Within DFT (PBEsol), La2Al2SeS3 (space group Pm) (remark: doubtful: the cell and its end members may not have kept one structure) is found to have an excess enthalpy over a mechanical mixture of Pmn21 LaAlSe2 and Pmn21 LaAlS2 of 6.451 meV/atom.